{"formula": "4H-SiC", "sg": "P63mc", "case": "P on Si's site next to interstitial N, 4H polytype, charge +1, C1 symmetry, local vibrational mode: the 4th highest of 4, in a phonon gap", "xc": "r2SCAN meta-GGA", "proportion of the vibrational mode's kinetic energy localised on the phosphorus of the defect": 0.05, "squared amplitude of the normalized mass-weighted eigenvector on a Si atom close to the defect": 0.04}
{"formula": "indium vacancy with 2 incorporated hydrogen atoms near the interface of amorphous HfO2 on amorphous In2O3", "case": "z = 0.8 Å into amorphous In2O3, with z = 0 at interface 1", "xc": "TASK", "remark": "one site in one model; shallow levels aren't counted; includes a wider rearrangement of the stack", "stable defect charge at EF − EV = 0, with EV that of a-In2O3 [e]": 4, "stable charge state at the CBM of amorphous In2O3 [e]": -1}
{"formula": "Si", "case": "N–Al complex (N_Si–Al_Si), charge -1, Cs symmetry, local vibrational mode: the highest of 2", "xc": "r2SCAN meta-GGA", "proportion of the vibrational mode's kinetic energy localised on the nitrogen of the defect": 0.78, "greater of the fractional contributions to the mode kinetic energy from the 2 Si neighbours 1.80 Å away from the N of the defect": 0.11, "lower of the kinetic energy distribution (KED) fractions for the 2 silicon atoms 1.80 Å from the defect's nitrogen": 0.10, "angular deviation from ⟨110⟩ of the motion of the nitrogen atom in the defect [degrees]": 2}
{"formula": "a-InGaZnO (In:Ga:Zn = 2:1:3)", "case": "O atom (bonded to 1 In and 2 Zn at 1.90 to 2.11 Å), defect-free, melt-quenched sample 4", "xc": "r2SCAN meta-GGA", "remark": "such values missed their lab check; a learned potential made the glass", "C_Q (e²qQ/h) of ¹⁷O [MHz]": 3.50, "quadrupole asymmetry parameter η": 0.28}
{"formula": "bare m-HfO2(001) surface", "case": "O atom (bonded to C, and to 2 Hf of the surface) of intact adsorbed Mo(CO)6, surface coverage 0.95 nm⁻²", "xc": "r2SCAN ΔSCF on r2SCAN+rVV10 geometries", "remark": "its lab check passed, but had no case like this; the surface is metastable, as it has a lower form; a bond of the surface opens", "binding energy Eb of the oxygen 1s level with respect to the vacuum level of the surface without adsorbates (calibrated to one measured line) [eV]": 537.32, "O 1s relative binding energy (substrate line set to zero) [eV]": 1.27, "O 1s CLS in the initial-state approximation, relative to the substrate peak [eV]": 1.00, "O 1s final-state shift vs. the substrate line [eV]": 0.27}
{"formula": "the first intermediate in the aqueous cleavage of the Ge-O bond of Ge(OH)F2-OSiH3 (a cluster model of SiGe's oxide) by HF with H3O⁺", "case": "3 further explicit waters, etchant at 1 mol/L, its parts already together, associative path; at this point: adduct", "xc": "ωB97M-V/SMD//B3LYP-D4", "Wiberg bond order between the central Ge and the leaving O": 0.69, "IAO partial charge of the central Ge [e]": 1.87, "IAO charge q(O) of the leaving atom [e]": -0.96}
{"formula": "amorphous In-Ga oxide (In:Ga = 1:2)", "case": "O atom (bonded to 1 In and 2 Ga; 3.12 Å from the defect) at an O vacancy (charge +2; the missing O was bonded to 3 In and 1 Ga; nearest metals In at 2.3 Å, In at 2.3 Å, Ga at 2.5 Å, In at 2.9 Å and Ga at 3.6 Å)", "xc": "r2SCAN meta-GGA", "remark": "not checked against measurements; a learned potential made the glass; includes a lasting rearrangement of the glass; without the cell's charged background, about 0.2 eV higher per unit of positive charge; with the core hole its sign may differ", "initial-state ΔBE(O 1s) vs. the O mean in the defect-free film [eV]": -0.15, "initial-state oxygen 1s core-electron binding energy minus that of the same atom without the defect [eV]": 0.23}
{"formula": "MgCl2(10-14)", "case": "ligand transfer Cl* + CH3COOH → CH3COO* + HCl, which hands CH3COO to a top Mg atom (originally bonded to 5 Cl), periodic surface cell, 1.56 nm² in area", "xc": "transition-state theory on rev-vdW-DF2//r2SCAN+rVV10", "remark": "r2SCAN+rVV10 missed its lab check on barriers; the products lie above the transition state", "common logarithm of the reaction frequency per free site in s⁻¹ at 150 °C, gas supplied at 1 Torr": 4.3, "common logarithm of the reaction frequency per free site in s⁻¹ at 250 °C, gas supplied at 1 Torr": 3.7, "common logarithm of the reaction frequency per free site in s⁻¹ at 350 °C, gas supplied at 1 Torr": 3.3, "log10 of the rate constant (s⁻¹) from the adsorbed state at 150 °C": 4.7, "log10 of the rate constant (s⁻¹) from the adsorbed state at 250 °C": 6.3, "log10 of the rate constant (s⁻¹) from the adsorbed state at 350 °C": 7.3}